DFT results

Task: estimate the transition-state theory on RPBE//r2SCAN+rVV10 result for the reaction AsH2C(CH3)3(g) → AsHC(CH3)3* + H* (dissociative adsorption) at the two atoms of one dimer (bare Si and bare Si) on clean (001) surface of silicon with 2×1 periodicity (2.36 nm² cell) (remark: r2SCAN+rVV10 missed its lab check on barriers).
Answer: lg(k/s⁻¹), adsorbed state → TS, at 400 °C 9.1, lg(k/s⁻¹), adsorbed state → TS, at 600 °C 10.0, lg(k/s⁻¹), adsorbed state → TS, at 800 °C 10.6 and lg(k/s⁻¹), adsorbed state → TS, at 1000 °C 10.9

Q: What does transition-state theory on rev-vdW-DF2//r2SCAN+rVV10 give for the reaction Si2H6(g) → Si2H5* + H* (dissociative adsorption; Si2H5 goes to the Ge atom and H to the Si atom) at two bonded surface atoms (bare Si and bare Ge) on H/Si(110) surface, H-covered everywhere but the reaction site (1.25 nm² cell) (remark: r2SCAN+rVV10 missed its lab check on barriers)?
A: The lg(k/s⁻¹), adsorbed state → TS, at 800 °C is 10.2 and the lg(k/s⁻¹), adsorbed state → TS, at 1000 °C is 10.5.

Task: estimate the transition-state theory on ωB97M-V//r2SCAN+rVV10 result for the reaction O-H* + O-HfBr3* → (O)2HfBr2* + HBr (later ligand exchange; following O-H* + HfBr4 → O-HfBr3* + HBr; the grafted Hf is bonded to two O and one OH of the surface) on hydroxylated monoclinic HfO2(-111), with 2.3 terminal OH and 2.3 bridging OH per nm² (1.31 nm² cell) (remark: r2SCAN+rVV10 missed its lab check on barriers; a lower path may exist; other bonds change too; the products lie above the transition state; the saddle may be that of another motion).
Answer: log10 of the rate constant in s⁻¹ at 100 °C -14.3, log10 of the rate constant in s⁻¹ at 200 °C -8.5, log10 of the rate constant in s⁻¹ at 300 °C -4.6 and log10 of the rate constant in s⁻¹ at 400 °C -2.0

Task: estimate the transition-state theory on r2SCAN+rVV10 result for the reaction Si-O-H* + HfCl4 → Si-O-HfCl3* + HCl (next cycle's ligand exchange; following O-H* + SiCl4 → O-SiCl3* + HCl and then O-SiCl3* + H2O → O-SiCl2(OH)* + HCl and then O-SiCl2(OH)* + H2O → O-SiCl(OH)2* + HCl and then O-SiCl(OH)2* + H2O → O-Si(OH)3* + HCl; the grafted Si is bonded to one O of the surface) on α-cristobalite SiO2(101) with 4.9 single silanols per nm² (1.63 nm² cell) (remark: this method missed its lab check on barriers).
Answer: lg(k/s⁻¹), adsorbed state → TS, at 100 °C 2.0, lg(k/s⁻¹), adsorbed state → TS, at 200 °C 4.3, lg(k/s⁻¹), adsorbed state → TS, at 300 °C 5.8 and lg(k/s⁻¹), adsorbed state → TS, at 400 °C 6.9

Q: What does transition-state theory on r2SCAN+rVV10 give for the reaction HfCl4 → HfCl3* + Cl* (dissociative adsorption) on clean TiO2 anatase (101) (1.16 nm² cell) (remark: this method missed its lab check on barriers; a higher saddle may lie on the way)?
A: The lg(k/s⁻¹), adsorbed state → TS, at 100 °C is 0.1, the lg(k/s⁻¹), adsorbed state → TS, at 200 °C is 3.0, the lg(k/s⁻¹), adsorbed state → TS, at 300 °C is 4.8 and the lg(k/s⁻¹), adsorbed state → TS, at 400 °C is 6.2.

Task: estimate the transition-state theory on RPBE//r2SCAN+rVV10 result for the etch step *WF4 + *F → WF5(g) (the W is an adatom, and takes F from the terrace) on W(110) with 0.9 F per nm² on its terrace (1.13 nm² cell) (remark: not checked against measurements; a higher saddle may lie on the way; the products lie above the transition state).
Answer: log10 of the rate constant for crossing the barrier (in s⁻¹) at 25 °C -2.5, log10 of the rate constant for crossing the barrier (in s⁻¹) at 250 °C 3.7 and log10 of the rate constant for crossing the barrier (in s⁻¹) at 600 °C 7.0

Q: What does transition-state theory on HSE06-D3(BJ)//r2SCAN+rVV10 give for the ligand transfer O* + SF4 → O-SF3* + F*, which hands F to a top Mg atom (originally bonded to 5 O) on adsorbate-free MgO(100) (1.41 nm² cell) (remark: not checked against measurements)?
A: The log10 of the rate coefficient in s⁻¹ for crossing the activation barrier from the adsorbed state, 150 °C is 6.2, the log10 of the rate coefficient in s⁻¹ for crossing the activation barrier from the adsorbed state, 250 °C is 7.5 and the log10 of the rate coefficient in s⁻¹ for crossing the activation barrier from the adsorbed state, 350 °C is 8.4.

Task: estimate the transition-state theory on HSE06-D3(BJ)//r2SCAN+rVV10 result for the reaction Br* + H* → HBr(g) (recombinative desorption) at an atom of a step's edge and a top atom bonded to it (C-Br and Si-H) on stepped 4H-SiC(0001) surface with bilayer steps, H-terminated except at the reaction site (2.62 nm² cell) (remark: r2SCAN+rVV10 missed its lab check on barriers; a spin crossing wasn't calculated; a structure isn't fully relaxed; its electronic state is in doubt).
Answer: log10 of the rate constant in s⁻¹ at 1100 °C 5.4, log10 of the rate constant in s⁻¹ at 1350 °C 6.8 and log10 of the rate constant in s⁻¹ at 1600 °C 7.8

Q: What does transition-state theory on rev-vdW-DF2//r2SCAN+rVV10 give for the reaction Si2H6(g) → SiH3* + SiH3* (dissociative adsorption; SiH3 goes to the As atom and SiH3 to the Si atom) at the two atoms of one dimer (bare Si and bare As) on H-terminated Si(001)-(2×1) except at the reaction site (2.36 nm² cell) (remark: r2SCAN+rVV10 missed its lab check on barriers)?
A: The lg(k/s⁻¹), adsorbed state → TS, at 800 °C is 10.5 and the lg(k/s⁻¹), adsorbed state → TS, at 1000 °C is 10.8.

Task: estimate the transition-state theory on rev-vdW-DF2//r2SCAN+rVV10 result for the etch step *Mo + *I → MoI(g) (the Mo is an adatom, and takes I from the terrace) on I-covered Mo(110) (0.9 I atoms per nm² on the terrace) (1.12 nm² cell) (remark: not checked against measurements; the products lie above the transition state).
Answer: log10 of the rate constant for crossing the barrier (in s⁻¹) at 25 °C 7.8, log10 of the rate constant for crossing the barrier (in s⁻¹) at 250 °C 9.8 and log10 of the rate constant for crossing the barrier (in s⁻¹) at 600 °C 10.9

Task: estimate the transition-state theory on r2SCAN+rVV10 result for the reaction H* + H* → H2(g) (recombinative desorption) at two top atoms that surface each other across a trough (Ga-H and As-H) on otherwise bare GaAs(110) (1.35 nm² cell) (remark: this method missed its lab check on barriers).
Answer: log10 of the rate constant in s⁻¹ at 400 °C 8.5, log10 of the rate constant in s⁻¹ at 550 °C 9.3 and log10 of the rate constant in s⁻¹ at 700 °C 9.9

Task: estimate the transition-state theory on HSE06-D3(BJ)//r2SCAN+rVV10 result for the reaction Te (adatom) + P (top layer) → Te (top layer) + P (adatom) (an adatom's exchange into the top layer) on InP(110) surface without adsorbates (1.47 nm² cell) (remark: not checked against measurements; a lower path may exist).
Answer: log10 of the rate constant in s⁻¹ at 400 °C 0.4, log10 of the rate constant in s⁻¹ at 550 °C 2.7 and log10 of the rate constant in s⁻¹ at 700 °C 4.3